transition-state theory on optB88-vdW//r2SCAN+rVV10 run on clean W(110), reaction Al(iBu)3 → Al(iBu)2* + iBu* (Al(iBu)3 = triisobutylaluminium) at a full inhibitor layer of (dimethylamino)trimethylsilane (bound by SiMe3(NMe2) → SiC5H14N* + ½ H2; 2.0 per nm²), 1.48 nm² supercell, gas pressure 10 Pa (remark: not checked against measurements; from a constrained structure, not a true saddle; the inhibitors move aside, over an unknown barrier; the product can fall back, so it assumes a further step that takes 1 s; with estimated vibrations) finished: log10 of net reaction events per site per second at 150 °C, disregarding competing reactions = -24.5, log10 of net reaction events per site per second at 250 °C, disregarding competing reactions = -22.9, log10 of net reaction events per site per second at 350 °C, disregarding competing reactions = -21.9
transition-state theory on ωB97M-V//r2SCAN+rVV10 run on amorphous HfO2 with 6.7 OH per nm², reaction C3H7O* + H2O → iPrOH + OH* at a full inhibitor layer of isopropanol (bound by iPrOH + OH* → C3H7O* + H2O; 5.0 per nm²), 1.19 nm² cell, gas at 10 Pa (remark: r2SCAN+rVV10 missed its lab check on layers' densities and losses; an unconfirmed saddle; one patch of a glass that a learned potential made; other bonds change too; the loss may only thin the layer; the product isn't quite the equation's; the top comes before the co-reactant splits; with estimated vibrations) finished: log10 of net reaction events per site per second at 150 °C, disregarding competing reactions = 1.9, log10 of net reaction events per site per second at 250 °C, disregarding competing reactions = 2.1, log10 of net reaction events per site per second at 350 °C, disregarding competing reactions = 2.3, log10 of net reaction events per site per second at 450 °C, disregarding competing reactions = 2.5
transition-state theory on optB88-vdW//r2SCAN+rVV10 run on clean Ru(0001), reaction [C3H5O]* + Ru(tmm)(CO)3 → [C3H5O]Ru(tmm)(CO)2* + CO (Ru(tmm)(CO)3 = tricarbonyl(trimethylenemethane)ruthenium) at a full inhibitor layer of acetone (bound by acetone → C3H5O* + ½ H2; 4.4 per nm²), 1.57 nm² supercell, gas pressure 10 Pa (remark: not checked against measurements; from a constrained structure, not a true saddle; the final products' energy is unknown; with estimated vibrations) finished: log10 of net reaction events per site per second at 150 °C, disregarding competing reactions = -17.9, log10 of net reaction events per site per second at 250 °C, disregarding competing reactions = -14.7, log10 of net reaction events per site per second at 350 °C, disregarding competing reactions = -12.5
transition-state theory on r2SCAN+rVV10 run on clean Cu(111), reaction [C6H5N]H* + Al(iBu)3 → [C6H5N]Al(iBu)2* + isobutane (Al(iBu)3 = triisobutylaluminium) at a full inhibitor layer of aniline (bound by aniline → C6H6N* + ½ H2; 5.4 per nm²), 1.48 nm² supercell, gas pressure 10 Pa (remark: not checked against measurements; a lower path may exist; from a constrained structure, not a true saddle; the final products' energy is unknown; with estimated vibrations) finished: log10 of net reaction events per site per second at 150 °C, disregarding competing reactions = -64.9, log10 of net reaction events per site per second at 250 °C, disregarding competing reactions = -53.0, log10 of net reaction events per site per second at 350 °C, disregarding competing reactions = -44.8
transition-state theory on optB88-vdW//r2SCAN+rVV10 run on clean (100) surface of TiN, reaction MoO2Cl2 → MoO2Cl* + Cl* at a full inhibitor layer of butanoic acid (bound by nPrCOOH → C4H7O2* + ½ H2; 5.6 per nm²), 1.78 nm² supercell, gas pressure 10 Pa (remark: not checked against measurements; from a constrained structure, not a true saddle; its electronic state is in doubt; the adsorbed precursor is ionized, so this holds only at about one per cell; the final products' energy is unknown; with estimated vibrations) finished: log10 of net reaction events per site per second at 250 °C, disregarding competing reactions = -25.9, log10 of net reaction events per site per second at 400 °C, disregarding competing reactions = -20.6, log10 of net reaction events per site per second at 550 °C, disregarding competing reactions = -17.2
transition-state theory on optB88-vdW//r2SCAN+rVV10 run on amorphous SiO2 with adsorbed O-Mo(PhEt)(PhEt·H)* (OH density 4.1 per nm²) from the addition of bis(ethylbenzene)molybdenum to O-H* with no gas-phase byproduct, reaction Mo(PhEt)(PhEt·H)* + H2 → MoH(PhEt)(PhEt·H)* + H* (with that H on an atom that held the fragment, and then MoC16H22 leaves to the gas), 1.45 nm² supercell, gas pressure 10 Pa (remark: not checked against measurements; a lower path may exist; an approximate top, which may be no true saddle; an upper limit; one patch of a glass that a learned potential made; the precursor's own reaction is doubtful; the saddle covers only part of the step; the slab has a lower form) finished: log10 of net reaction events per site per second at 150 °C, disregarding competing reactions = -10.7, log10 of net reaction events per site per second at 250 °C, disregarding competing reactions = -6.9, log10 of net reaction events per site per second at 350 °C, disregarding competing reactions = -4.6, log10 of net reaction events per site per second at 450 °C, disregarding competing reactions = -3.2
transition-state theory on r2SCAN+rVV10 run on hydroxylated rutile SnO2(110), with 4.7 terminal OH and 4.7 bridging OH per nm², reaction O-[C3H9Si]* + HfCl4 → O-HfCl3* + [C3H9Si]Cl at a full inhibitor layer of (dimethylamino)trimethylsilane (bound by SiMe3(NMe2) + H* → SiC3H9* + C2H7N; 2.3 per nm²), 1.29 nm² cell, gas at 10 Pa (remark: not checked against measurements; from a constrained structure, not a true saddle; sensitive to the slab's thickness; the top may be a constrained point on the way into the layer; with estimated vibrations) finished: log10 of net reaction events per site per second at 150 °C, disregarding competing reactions = -12.1, log10 of net reaction events per site per second at 250 °C, disregarding competing reactions = -10.0, log10 of net reaction events per site per second at 350 °C, disregarding competing reactions = -8.6
transition-state theory on r2SCAN+rVV10 run on amorphous Al2O3 with adsorbed O-Mo(PhEt)(PhEt·H)* (OH density 7.2 per nm²) from the addition of bis(ethylbenzene)molybdenum to O-H* with no gas-phase byproduct, reaction Mo(PhEt)(PhEt·H)* + H2 → Mo(PhEt·H)(H2)* + PhEt, 2.22 nm² supercell, gas pressure 10 Pa (remark: not checked against measurements; a lower path may exist; one patch of a glass that a learned potential made; the adsorbed product is no minimum; the slab has a lower form; with estimated vibrations) finished: log10 of net reaction events per site per second at 150 °C, disregarding competing reactions = -17.1, log10 of net reaction events per site per second at 250 °C, disregarding competing reactions = -12.2, log10 of net reaction events per site per second at 350 °C, disregarding competing reactions = -8.9, log10 of net reaction events per site per second at 450 °C, disregarding competing reactions = -6.5